Computed values

Crystal, Case, Functional, Remark, E_form(q = +1) with respect to the H-passivated site [eV], E_form(q = 0) with respect to the H-passivated site [eV], E_form(q = -1) with respect to the H-passivated site [eV]
Si(110) with a nitrided SiO2 layer, "Si dangling bond (backed by three Si, a centre of the Pb family) near the interface, 1.0 Å into the Si from interface 2, Fermi level at the VBM of Si, against H2 molecules", HSE06, one site in one model; not checked against measurements, 1.07, 1.15, 2.07
"C dangling bond (backed by three Si, a C adatom over a second-layer C) near the interface of nitrided SiO2 on the polar faces of 4H-SiC", "0.4 Å into the amorphous SiO2 from interface 1, the Si face, (0001), of 4H-SiC against nitrided SiO2, Fermi level at the VBM of 4H-SiC, against H2 molecules", HSE06, one site in one model; not checked against measurements, -0.17, 2.36, 5.56
N3≡Si• dangling bond near the Si3N4/GaN polar-face interfaces, "1.0 Å into the amorphous Si3N4 from interface 2, the N face, (000-1), of GaN against Si3N4, Fermi level at the VBM of GaN, against H2 molecules", r2SCAN, one site in one model; not checked against measurements, -0.74, 1.63, 4.35